Simulation summary

porous organosilicate glass (SiCOH) with two methyl groups to three Si (modelled as Si27C18O45H54), reaction Si-O + HCl → Si-Cl + H-O of one molecule with one Si-O bond, at one 1.64 Å bond picked for a low transition state, with the attacked Si bonded to 3 O and 1 C, and the leaving O to 2 Si at an angle of 133° to the bond, before the molecule comes by r²SCAN+rVV10 (remark: the glass is a bond-switching model) => atoms-in-molecules (AIM) charge on the Si undergoing attack 3.16 e, Bader charge of the leaving oxygen -1.64 e
a-SiCN:H with 39 at.% H (modeled as Si36N22C28H54), reaction Si-H + H2O → Si-OH + H2 of one molecule with one Si-H bond, at one 1.5 Å bond picked as typical, with the attacked Si bonded to 1 H, 1 N and 2 C, and the leaving H to 1 Si, at the transition state by r²SCAN+rVV10 (remark: the glass is a bond-switching model) => atoms-in-molecules (AIM) charge on the Si undergoing attack 2.84 e, Bader charge of the leaving hydrogen -0.46 e, Bader charge of the oxygen from the molecule -1.34 e, Bader charge on the transferred H atom 0.37 e
hydrogenated amorphous silicon carbide (SiC:H) with 42% H (modelled as Si40C44H60), reaction Si-H + HF → Si-F + H2 of one molecule with one Si-H bond, at one 1.5 Å bond picked for a low product, with the attacked Si bonded to 1 H and 3 C, and the leaving H to 1 Si, with the molecule beside it, before it reacts by r²SCAN+rVV10 (remark: the glass is a bond-switching model) => atoms-in-molecules (AIM) charge on the Si undergoing attack 2.72 e, Bader charge of the leaving hydrogen -0.68 e, Bader charge of the fluorine from the molecule -0.78 e, Bader charge on the transferred H atom 0.71 e